DFT results

formula; space group; case; functional; remark; result
Ta3MoW2Al2; I4mm; -; LAK; doubtful: it includes the strain energy of another functional's geometry; mixing energy relative to Ta₂WAl and Mo₂WAl in the P4/mmm structure 15.91 meV/atom
CaLa₂Te₃; -; (101̄0) thin film, ~12 Å slab cut parallel to {211} of the cubic parent structure, with Ce occupying the outermost La sites; PBEsol; -; "average nearest-neighbour interatomic distance 3.065 Å; thickness between the outermost atoms 10.19 Å; nearest-neighbour distance from a substitution site to the rest of the slab 3.019 Å"
NbMoCo4; P-6m2; neutral Mo vacancy, 36-atom cell, from the pure elements; PBEsol; doubtful: the cells may be in different spin or electronic states, so their differences needn't come from the stated change; ΔEf 2.5 eV
ordered Al₀.₅Ga₁.₅TiO₅; Cm; -; PBEsol; -; mixing energy relative to Al₂TiO₅ and Ga₂TiO₅ in the Cmcm structure 3.284 meV/atom
(101̄0) Ni₆Ge₂Si surface; P6̄2m; thickness t = 11.1 Å; r2SCAN; -; calculated energy gap 0.0 eV
ScNb₂B₄; Immm; -; N12; -; N(E) within ~0.2 eV of EF 0.240 states/eV per atom
TaSi₂; P3₁12; Au atom occupying a Ta lattice site, 1 in every 9 substituted; HSE06; -; ΔE_sub 4.2 eV
Cr₃MoC₂; Fmm2; -; RPA@r²SCAN; -; formation energy 0.1 eV atom⁻¹
(100) Pd₂PtGe₂ surface; Cmc2₁; thickness t = 3.8 Å; HSE06; -; calculated energy gap 0.0 eV
Zr₃W₃Al₂C₄; P3̄m1; Mn atom occupying a W lattice site (6-fold site), 1 in every 12 substituted; r2SCAN; -; "unit cell dimension a 3.148 Å; lattice constant c 19.19 Å; average bond length at the dopant site (6 nearest neighbors) 2.156 Å; relative variation of the volume per atom -0.125 %"
In3Ga3AlAs7; P1; neutral As-on-Ga antisite (site 2 of 3), 28-atom cell, from the pure elements; HSE06; doubtful: it includes the strain energy of another functional's geometry; ΔEf 2.4 eV
ordered In₀.₂Al₀.₈P₀.₄As₀.₆; Cm; -; r2SCAN; -; "unit cell dimension a 13.29 Å; b 4.018 Å; lattice constant c 9.826 Å"